Calculated properties

Si(111) with an on-top H monolayer (one per top Si) plus an additional 1.7 HF per nm², recoil ejection of H from the surface, kick along the outward normal to the H atom, which has 1 H-Si bond to the surface and is outermost, 1.15 nm² cell at 0 K | r²SCAN molecular dynamics (remark: not checked against measurements) | estimated final outward KE of ejected H following a recoil of 4.474 eV: 0.16 eV | estimated final outward KE of ejected H following a recoil of 5.756 eV: 1.57 eV